| Formula | Functional | Result |
|---|---|---|
| graphite/gallium(II) sulfide monolayer junction | r2SCAN+rVV10 | unrelaxed work of adhesion 0.285 J/m^2; equilibrium interlayer distance deq 3.41 angstrom; work function Φ of the contact 4.34 eV; sheet-induced vacuum level shift 0.201 eV |
| K3OI(100)/bismuth telluride (0001) junction | r2SCAN+rVV10 with HSE06 band edges | valence-band edge of K3OI above that of Bi2Te3 0.123 eV; conduction-band edge of K3OI above that of Bi2Te3 2.22 eV |